Simulation summary

Cs₂TlCoF₆ (space group Immm, No. 71)
functional: r2SCAN+U
volume: 19.2 Å³/atom

Sc₄Zn₂InGa (space group R3̄m, No. 166)
functional: r²SCAN
volume: 19.4 Å³/atom

Co₁₃Ga₉ (space group C2/m, No. 12)
functional: r²SCAN
volume: 12.2 Å³/atom

MgIr₂B₂ (space group Fddd, No. 70)
functional: r²SCAN
volume: 13.7 Å³/atom